Formula & Symmetry & Case & Functional & Remark & Electron effective mass [m_e] \\
\hline
Sn$_3$N$_4$ (tin nitride) & I$\bar{4}$3d & - & PW91 & doubtful: the gap is so narrow that the bands may be inverted & 0.13 \\
TaSbO5 & I4mm & at 10 GPa & LAK & - & 0.90 \\